Simulation summary

The Ge_Al–Ca_Al center in alpha-alumina [R3̄c] (charge +2, spin 1, about C1 symmetry, nucleus: O with 3 Al at 1.86 to 1.93 Å and 1 Ca at 2.14 Å, 2.14 Å from the atom with the most spin) was studied in r2SCAN on HSE06 geometries, where its quadrupole coupling eQVzz/h of ¹⁷O equals -5.40 MHz and its net spin on the atom (in its Voronoi cell) equals 0.375 electrons. The Te_O defect in monoclinic hafnium oxide (charge +1, spin 1/2, on the O site with 3 Hf at a mean 2.08 Å, about C1 symmetry, nucleus: O with 4 Hf at 2.17 to 2.26 Å, 2.85 Å from the atom with the most spin) was studied in r2SCAN on HSE06 geometries (remark: this charge is never the stable one), where its quadrupole coupling eQVzz/h of ¹⁷O equals -0.63 MHz and its net spin on the atom (in its Voronoi cell) equals 0.062 electrons.